La3Ni2Ga2 (space group #57), (100) facet, ISPIN = 1 / DFT-r2SCAN / WF 2.79 eV
Gd3SnO (space group #62) / DFT-r2SCAN / density 8.74 g cm⁻³ / decomposition energy (negative if stable) 94 meV atom⁻¹ / crystal binding energy relative to isolated atoms 5.23 eV per atom / D(EF) 0.48 per eV per atom